Computed values

## free-standing (011) slab of polar orthorhombic (Pca21) ZrO2 with 12 cation layers, polar c axis, OH⁻ groups added to the positive face and H⁺ ions to the negative face, 1 of each per 38 Å² surface cell
r2SCAN+rVV10 results
remark: not checked against measurements
average net cation charge from Bader analysis in cation layer 7, counted from the face with positive bound charge: 2.68 e
average net cation charge from Bader analysis in cation layer 8, counted from the face with positive bound charge: 2.68 e
average net cation charge from Bader analysis in cation layer 9, counted from the face with positive bound charge: 2.68 e
average net cation charge from Bader analysis in cation layer 10, counted from the face with positive bound charge: 2.68 e
average net cation charge from Bader analysis in cation layer 11, counted from the face with positive bound charge: 2.69 e
average net cation charge from Bader analysis in cation layer 12, counted from the face with positive bound charge: 2.62 e